Computed values

Crystal & Space group & Case & Theory & Computed energy band gap [eV] \\
\hline
rhombohedral Zn$_2$SSe & R3m & +0.8% strain applied along the [0001] axis & HSE06@PBE & 2.53 \\
dolomite-type SrB$_2$SnO$_6$ & - & - & DFT-PBE & 3.59 \\
tetragonal Hf$_4$Sn$_2$SiGeO$_{16}$ & P$\bar{4}$m2 & - & DFT-r2SCAN & 3.85 \\
tetragonal Au$_2$CdSnTe$_4$ & I$\bar{4}$2m & P = 1 GPa & DFT (LDA) & 0.00 \\